AlY₆Sb₂ [#189], neutral Al_Sb, 27-atom supercell, elemental reference states
functional: HSE
remark: doubtful: it includes the strain energy of another functional's geometry
defect formation energy: 2.0 eV

ordered Hf₀.₅Zr₀.₂₅Ti₀.₂₅S₂ [#156], neutral Vac_S (site 5 of 8), 36-atom supercell, elemental reference states
functional: r2SCAN+D3(BJ)-ATM
defect formation energy: 4.4 eV

TaSn3S8 [P2/m], neutral Cu interstitial, 24-atom cell, from the pure elements
functional: PET-OMat-S (machine-learned potential)
remark: doubtful: it includes the strain energy of another functional's geometry
defect formation energy: -0.1 eV

ZnRh₂Y₃Mg₃ [#157], neutral Vac_Mg, 27-atom supercell, elemental reference states
functional: HSE
remark: doubtful: it includes the strain energy of another functional's geometry
defect formation energy: 0.4 eV

ordered In₀.₈Al₀.₂P₀.₆As₀.₄ [#44], neutral Vac_P (next to 2 Al and 2 In), 30-atom supercell, elemental reference states
functional: HSE
remark: doubtful: it includes the strain energy of another functional's geometry
defect formation energy: 3.7 eV

RhIrBaP₂ [#119], neutral Ir_Rh, 25-atom supercell, elemental reference states
functional: r2SCAN+SOC
defect formation energy: 0.4 eV

Al₃BP₂As₂ [#160], neutral As_P (site 1 of 2), 32-atom supercell, elemental reference states
functional: TPSS
remark: doubtful: it includes the strain energy of another functional's geometry
defect formation energy: 0.5 eV

Sn₄Cu₃Ag₉ [#6], neutral Vac_Ag (site 2 of 9), 32-atom supercell, elemental reference states
functional: GGA-PBEsol
defect formation energy: 0.5 eV